OH-terminated amorphous HfO$_2$ (6.7 OH nm⁻²), H2O adsorbed on a full inhibitor layer of hexafluoroacetylacetone (enol) (bound by Hhfac + OH* → C5HO2F6* + H2O; 2.5 per nm²), surface cell area 1.19 nm² by r2SCAN+rVV10 (remark: one patch of a glass that a learned potential made) => shortest distance from the molecule's O to the surface's Hf 2.29 Å, shortest distance from the molecule's H to the surface's F 2.06 Å, net Bader charge of the adsorbed molecule 0.05 e